Simulation summary

According to GGA-PBEsol, MgSn₂O₃ [Cmc2₁] has a volume per atom of 17.0 Å³/atom.
According to GGA-PBEsol, In4AlN5 [C2/m] (+1% biaxial strain in the (001) plane) has a distance from Al to its farthest first-shell neighbor of 2.177 Å and a relative change in the (001) interplanar spacing of -0.740 %.
According to SevenNet-l3i5 (machine-learned potential), a sheet of Sr5SnO6 has an average in-plane Young's modulus of the sheet of 25.11 N/m.
At the LDA level, Re3V3Pt2 [P-6m2] shows a theoretical band-gap energy of 0.00 eV.